Calculated properties

Q: What does optB88-vdW give for the (1 1 0) surface of ZrAuZn2 (Fm-3m) (4.5 Å film) (remark: doubtful: it includes the strain energy of another functional's geometry)?
A: The surface energy is 1.06 J/m².